Computed values

| Compound | Symmetry | System | Functional | Remark | Result |
|---|---|---|---|---|---|
| theta-Al2Cu | I4/mcm | - | DFT (PBEsol) | - | electronic density of states near the Fermi level (within about 0.2 eV) 0.340 states/eV per atom |
| PdFe3 | Fm-3m | - | DFT (PBE) | - | electronic density of states near the Fermi level (within about 0.2 eV) 0.918 states/eV per atom; average band velocity magnitude at EF 2.557 10⁵ m/s; spin polarization around the Fermi energy -70.51 %; largest on-site spin moment 2.856 μ_B |
| MnP-type iridium monosilicide(0 0 1) slab | Pnma | film thickness 12.5 Å | WC | - | electronic density of states near the Fermi level (within about 0.2 eV) 0.459 states/eV per atom |
| orthorhombic CoPtGeSi(1 0 0) slab | Pmn2_1 | film thickness 3.5 Å | optB86b-vdW | - | electronic density of states near the Fermi level (within about 0.2 eV) 0.633 states/eV per atom |
| monoclinic Ga2NAs(1 1 0) slab | C2/m | film thickness 10.2 Å | DFT (PBEsol) | - | electronic density of states near the Fermi level (within about 0.2 eV) 0.384 states/eV per atom |
| orthorhombic LaCoAl4(0 0 1) slab | Pmma | film thickness 20.8 Å | DFT (PBEsol) | - | electronic density of states near the Fermi level (within about 0.2 eV) 0.345 states/eV per atom |
| Pd | Fm-3m | (111) surface, 8.9 Å film | RPBE | - | electronic density of states near the Fermi level (within about 0.2 eV) 2.210 states/eV per atom |
| monoclinic PtNiSiGe(0 0 1) slab | P2_1 | film thickness 14.1 Å | PW91 | - | electronic density of states near the Fermi level (within about 0.2 eV) 0.347 states/eV per atom |
| hexagonal MnCo | P-6m2 | - | DFT (LDA) | - | electronic density of states near the Fermi level (within about 0.2 eV) 1.286 states/eV per atom; average band velocity magnitude at EF 3.225 10⁵ m/s |
| monoclinic CoNiAl2(1 0 0) slab | P2_1 | film thickness 9.1 Å | DFT (PBEsol) | - | electronic density of states near the Fermi level (within about 0.2 eV) 0.604 states/eV per atom |
| tetragonal TiZrC2(1 1 0) slab | P4/mmm | film thickness 6.8 Å | PW91 | - | electronic density of states near the Fermi level (within about 0.2 eV) 0.267 states/eV per atom |
| rock salt lanthanum monoarsenide(0 0 1) slab | - | film thickness 9.2 Å | revPBE | doubtful | electronic density of states near the Fermi level (within about 0.2 eV) 0.055 states/eV per atom |
| TiNbO4 | I-4m2 | (100) surface, 7.8 Å film | DFT (LDA) | - | electronic density of states near the Fermi level (within about 0.2 eV) 0.182 states/eV per atom |
| Pt2Ni3Cu | - | (001) film, about 12 Å thick ({101} on the underlying tetragonal axes) | DFT (PBEsol) | doubtful | electronic density of states near the Fermi level (within about 0.2 eV) 1.707 states/eV per atom |
| columbium | - | (110) thin film, thickness t ≈ 12 Å | DFT (r2SCAN) | - | electronic density of states near the Fermi level (within about 0.2 eV) 1.357 states/eV per atom |
| elemental gallium-I(0 0 1) slab | - | film thickness 9.0 Å | DFT (PBEsol) | - | electronic density of states near the Fermi level (within about 0.2 eV) 0.280 states/eV per atom |